First-principles data

| formula | space group | case | method | remark | formation energy [eV] |
|---|---|---|---|---|---|
| Cr4GeSe8 | F-43m, No. 216 | neutral Se_Cr, relative to the pure elements, supercell of 26 atoms | r2SCAN | - | 2.88 |
| Tl2InBiBr6 | R3 | neutral O interstitial, 30-atom cell, from the pure elements | HSE06 | doubtful: it includes the strain energy of another functional's geometry | -1.31 |
| ordered CsCl0.75Br0.25 | Pm-3m, No. 221 | neutral Va_Cs (next to 2 Br and 4 Cl), relative to the pure elements, supercell of 32 atoms | r²SCAN+rVV10 | - | 5.75 |
| Au2Cu3InSn6 | R-3 | neutral Cu vacancy (next to 1 Au, 1 In and 6 Sn), 24-atom cell, from the pure elements | optPBE-vdW | doubtful: it includes the strain energy of another functional's geometry | -0.16 |
| AuCu4 | C2/m, No. 12 | neutral Au_Cu, supercell of 30 atoms, under gold-rich conditions | r²SCAN+D3(BJ) | - | 0.14 |
| La2Pd3InSi4 | P-4m2 | neutral Si vacancy (site 3 of 3), 30-atom cell, from the pure elements | r²SCAN+SOC | doubtful: it includes the strain energy of another functional's geometry | 1.26 |
| Sc8C3O | R-3m, No. 166 | neutral Va_Sc (next to 2 C and 1 O), relative to the pure elements, supercell of 48 atoms | HSE06 | doubtful: it includes the strain energy of another functional's geometry | 3.05 |
| CaNbSi2O7 | C2 | neutral Si vacancy, 33-atom cell, from the pure elements | r2SCAN | - | 4.12 |
| Rb2HgC4N4 | I41/amd | neutral O interstitial, 44-atom cell, from the pure elements | HSE06 | - | 2.77 |
| Nb2Ru3Ni3Al4 | P1, No. 1 | neutral Ru_Ni (site 2 of 3), relative to the pure elements, supercell of 36 atoms | optPBE-vdW | doubtful: it includes the strain energy of another functional's geometry | -0.26 |
| InAl5N3As3 | Cm | neutral N vacancy (next to 4 Al), 36-atom cell, from the pure elements | vdW-DF3-opt1 | doubtful: it includes the strain energy of another functional's geometry | 2.67 |
| LiCaCl3 | R3c, No. 161 | neutral Li_Ca, relative to the pure elements, supercell of 40 atoms | SevenNet-l3i5 (machine-learned potential) | - | 3.22 |
| MoCrC | P3m1, No. 156 | neutral Va_Cr, relative to the pure elements, supercell of 27 atoms | HSE06 | doubtful: it includes the strain energy of another functional's geometry | 1.58 |
| In3Ga2Al3As8 | Cm, No. 8 | neutral As_Al (site 2 of 3), relative to the pure elements, supercell of 48 atoms | MACE-MPA-0 (machine-learned potential) | - | 1.85 |
| TaNb2MoSe8 | Pmm2, No. 25 | neutral Va_Se (site 3 of 4), relative to the pure elements, supercell of 24 atoms | rev-vdW-DF2 | - | 2.38 |
| NbNi2Al3 | P4/mmm, No. 123 | neutral Va_Al (4-fold site), relative to the pure elements, supercell of 24 atoms | PBEsol | - | 2.94 |
| PdNi3N | C2/m, No. 12 | neutral Va_N, relative to the pure elements, supercell of 30 atoms | r2SCAN | - | 0.39 |
| Ag3VF8 | C222, No. 21 | neutral Va_Ag (2-fold site), relative to the pure elements, supercell of 36 atoms | r2SCAN | - | 1.02 |
| ordered CdS0.6Se0.4 | C2, No. 5 | neutral Va_S (site 2 of 2), relative to the pure elements, supercell of 30 atoms | LDA | doubtful: it includes the strain energy of another functional's geometry | 3.18 |
| Rb2Li2ZrTe4 | C2, No. 5 | neutral Va_Te, relative to the pure elements, supercell of 36 atoms | HSE06 | - | 3.81 |
| Ba3YSb3 | C2/c, No. 15 | neutral Va_Sb (next to 2 Y), relative to the pure elements, supercell of 28 atoms | SCAN+rVV10 | doubtful: it includes the strain energy of another functional's geometry | 3.73 |
| 4H-SiC | - | neutral Ag_i, relative to the pure elements, supercell of 72 atoms | LDA | doubtful: it includes the strain energy of another functional's geometry | 9.85 |
| MoO3 | P1, No. 1 | neutral Va_Mo (site 1 of 4), supercell of 32 atoms, under molybdenum-rich conditions | r2SCAN | doubtful | 11.35 |
| Ta3W2Mo | Cmmm, No. 65 | neutral Va_W (site 3 of 3), relative to the pure elements, supercell of 36 atoms | N12 | doubtful: it includes the strain energy of another functional's geometry | 3.51 |
| Ta3NbV2C6 | P3m1, No. 156 | neutral Va_C (site 6 of 6), relative to the pure elements, supercell of 48 atoms | HSE06 | doubtful: it includes the strain energy of another functional's geometry | -0.36 |
| HgO | C2/c, No. 15 | neutral H_i, supercell of 36 atoms, under mercury-rich conditions | optB88-vdW | doubtful: it includes the strain energy of another functional's geometry | -0.10 |
| Ti6N | P-31m, No. 162 | neutral Va_Ti, supercell of 28 atoms, under nitrogen-rich conditions | SG4 | doubtful: it includes the strain energy of another functional's geometry | 2.60 |
| Ti4RhBi2 | C2/c, No. 15 | neutral Bi_Rh, relative to the pure elements, supercell of 28 atoms | vdW-DF-cx | doubtful: it includes the strain energy of another functional's geometry | 2.88 |
| CaPtN | P4_2/mmc, No. 131 | neutral Va_Ca, relative to the pure elements, supercell of 24 atoms | LDA | doubtful: it includes the strain energy of another functional's geometry | 4.59 |
| Ir3Ni | P4/mmm, No. 123 | neutral Ni_Ir (next to 12 Ir), supercell of 32 atoms, under iridium-rich conditions | r²SCAN+SOC | doubtful: it includes the strain energy of another functional's geometry | 0.07 |
| ScMnFe2C | P4/mmm, No. 123 | neutral Va_C, relative to the pure elements, supercell of 40 atoms | r2SCAN | doubtful: it includes the strain energy of another functional's geometry | 1.00 |
| ZrTiN | C2/m, No. 12 | neutral N_i, relative to the pure elements, supercell of 36 atoms | HSE06 | doubtful: it includes the strain energy of another functional's geometry | -3.66 |